Computed values

With LDA, we obtain for MgTiGa$_2$ (space group P4/mmm) a formation energy from the elements of -0.4 eV atom⁻¹. Calculations on Y$_2$CrN$_3$ (space group C2/m) with HSE06 yield a largest local spin magnetic moment μ$_{spin}$ of 2.940 μB.